With r2SCAN+rVV10, we obtain for In1 Sc2 Te4 [#63] a Sc 3d partial density of states at the Fermi level per eV per Sc atom of 0.17, an In 5s partial density of states at the Fermi level per eV per In atom of 0.36, an In 5p partial density of states at the Fermi level per eV per In atom of 0.048, a Te 5s partial density of states at the Fermi level per eV per Te atom of 0.005 and a Te 5p partial density of states at the Fermi level per eV per Te atom of 0.12. Calculations on Mn1 Nb1 V1 [#74] with r2SCAN + SOC yield a magnetic anisotropy energy density of 0.85 MJ/m³ and an E_MAE of 0.15 meV per magnetic atom.